We ran PET-MAD-S 1.6 (machine-learned potential) on Pb2SrS3 (Immm) and found that its bulk modulus B$_{0}$ is 54 GPa.

We ran LDA+SOC on Ag$_{8}$Pt (I4/mmm) and found that its density of states within about 0.2 eV of the Fermi energy is 0.271 states/eV per atom.